compound & space group & system & functional & average distance between the defect Be and its 3 neighbouring As atoms in a supercell of 64 lattice sites sampled at a single k-point [Å] \\
\hline
CuAu-I ordered InGaAs2 & P-4m2 & Be on Ga's site next to a vacancy of As, In and Ga in alternate (001) planes (the real alloy is mostly random), charge +2, Cs symmetry & PBEsol at r2SCAN's lattice & 2.230 \\